Calculated properties

formula, symmetry, functional, volume per atom [A^3/atom]
PtBe, R3̄m, DFT (r2SCAN), 12.1